Calculated properties

Y6Cu3I25 (Cm), gap: HSE06, wavelength: 589, thickness: 500 / r2SCAN+rVV10 with independent particles and HSE06's gap / optical absorption coefficient α at 589 nm 0.51 per μm / photovoltaic efficiency limit for an absorber thickness of 500 nm 15.5 % / high-frequency dielectric constant ε∞ in the independent-particle approximation 4.58
AlB2-type B2Y (P6/mmm) / r2SCAN+rVV10 / energy width ΔE of the transparent range above the lowest plasmon resonance 0.00 eV / spectral bandwidth of optical hyperbolicity 0.00 eV / CIELAB chroma 6 / L* value 65 / a* (redness/greenness) 0.00 / b* component in CIE L*a*b* color space 6
YIrC2 (Amm2) / GGA-PBEsol / net magnetic moment μ 0.0 μB per atom
CKNS (Pm) / r²SCAN / net magnetic moment μ 0.0 μB per atom
C3LuNTa3 (P4/nmm) / a sum over the Fermi surface (r2SCAN on LDA's structure, without spin-orbit coupling) / resistivity × electron MFP, worst axis 26.1 10⁻¹⁶ Ω m² / majority-minus-minority spin polarisation of the current 0.0 %
Ca3Cl3P perovskite / the Wannier-Mott model (on r2SCAN's masses and permittivity) / exciton Bohr radius (Wannier-Mott model) 9.3 Å / excitonic binding energy EB from the Mott–Wannier model 0.189 eV
AgB4Li2Mo (P-6m2) / r2SCAN+rVV10 / net magnetic moment μ 0.0 μB per atom
Cs2NaSbSe4 (I-42m) / r²SCAN / clamped-ion dielectric permittivity ε(∞) 4.35
AgAuZn2 (Fm-3m) / PBEsol, quasi-harmonic to first order / orientationally averaged linear TEC α at T = 300 K (GGA-PBEsol) 21.1 ppm/K / Grüneisen γ (PBEsol, 300 K) 3.02
Mg2PdSb (Fm-3m) / r²SCAN / net magnetic moment μ 0.0 μB per atom
B2C2Ca (P4/mbm) / r²SCAN / cell volume per atom 11 A^3/atom
B2S4Sr (I422), temperature: 300 / Boltzmann equation in r2SCAN+rVV10 / r2SCAN BTE lattice thermal conductivity at 300 K, averaged over x, y and z 10.55 W/(m K)